Simulation summary

r2SCAN meta-GGA gives a (100)-oriented surface of Ni2CuAl3 (space group P4/mmm, no. 123) (top layer half a plane of Al, then Ni2Cu) a work function of 4.23 eV.